Calculated properties

With B3LYP-D4/C-PCM, we obtain for the first transition state in the aqueous cleavage of the Si-H bond of SiH2(OH)-H by OH⁻ (3 further explicit waters, etchant at 1 mol/L, associative path; at this point: Si-O forms and H transfer) a Si-H bond distance (bond to the leaving group) of 1.483 Å, an abs(ν_imag) of 120 cm-1, an interatomic distance r(Si-O) for the developing bond of 2.503 Å and an angle of the bond being formed to the leaving-group bond of 76 °.
Calculations on the removal of one surface atom as H2O(g) on hydroxylated α-Al2O3(1-102), with 4.1 terminal OH and 4.1 bridging OH per nm², after adsorbing 3.3 HF per nm² (1.22 nm² cell) with HSE06//r2SCAN+rVV10 (remark: not checked against measurements; an upper bound; the starting surface has a lower form) yield a ΔE_removal at the most favorable site found, with any ligands drawn from the surface of 1.43 eV.
Calculations on the band of the Si-H stretch of SiH bonded to three Si (one mode per cell) at the reacting site before the step O-H* + O-HfCl3* → (O)2HfCl2* + HCl (earlier: HfCl4 binds at O-H and loses Cl as HCl) on Si(100)-(2×1), with one OH and one H on each dimer, and every OH on the same side of the row (1.2 nm² cell) with r2SCAN+rVV10 yield a harm. freq. of 2186 cm-1, an anharmonic vibrational frequency in the Morse approximation of 2108 cm-1 and a harmonic wavenumber ν̃ of the deuterated analogue (D instead of H) of 1573 cm-1.
With RPBE//r2SCAN+rVV10, we obtain for the reaction Co* + 2 Cl* + N2H4(g) → Co vacancy + CoCl2(N2H4)(g) at a top Co atom (originally bonded to 5 Cl) on CoCl2(10-14) surface (1.49 nm² cell) (remark: not checked against measurements) a ΔE_overall per atom removed of -0.04 eV.
Calculations on N(O) in anatase (titania) (net spin 0 μB at charge +1 and 1 μB at charge 0, in a metastable form at charge +1) with HSE06 hybrid DFT (remark: one charge is never the lowest (negative U); a lower electronic state was found; the host also self-traps holes; such barriers missed their lab check, and real ones can be far lower) yield a classical hole capture barrier at charge 0 from the configuration coordinate diagram of 0.02 eV and a hole capture barrier from Marcus theory (initial charge state 0) of 0.02 eV.
Calculations on Se(O) in β-gallia in C2/m (charge +1, spin 1/2, on the O site with 3 Ga at a mean 1.91 Å, about C1 symmetry, nucleus: Ga with 5 O at 1.92 to 2.14 Å and 1 Se at 2.40 Å, 2.4 Å from the atom with the most spin) with PBEsol on HSE06 geometries (remark: this charge is never the stable one; the isotropic part lacks core polarization) yield a ⁶⁹Ga isotropic hyperfine coupling of -27.1 MHz and an axial hyperfine coupling constant b of ⁶⁹Ga (with A∥ = a + 2b) of 0.57 MHz.
Calculations on the reaction Zr(CH3CN)* + 4 F* → Zr vacancy + ZrF4(CH3CN)(g) at a top Zr atom (originally bonded to 6 F; already out on the surface, 6.4 Å from its lattice site) on fluorinated monoclinic ZrO2(-111), with 18.0 F per nm² (in a rebuilt form of the surface, 1.33 nm² cell) with rev-vdW-DF2//r2SCAN+rVV10 (remark: not checked against measurements; includes a rearrangement of the surface; the surface has many rebuilt forms, and lower ones may exist; the surface is metastable, as it has a lower form) yield a desorption energy of the volatile etch product of 2.55 eV.
Calculations on copper thermal ALD on Cu(111), metal precursor [CuI]3, co-reactant CH3CH2OH (doses: 10 Pa for 2 s then 100 Pa for 10 s, with 5 s purges) with a mean-field microkinetic model on optB88-vdW//rev-vdW-DF2 (worse than guessing on published processes) (remark: this model missed its lab check; growth may be false or begin too cold, as the functionals may put it too far downhill; no growth of Cu) yield a net Cu growth per cycle at 100 °C of 0.00 atoms/nm² and a net Cu growth per cycle at 200 °C of 0.00 atoms/nm².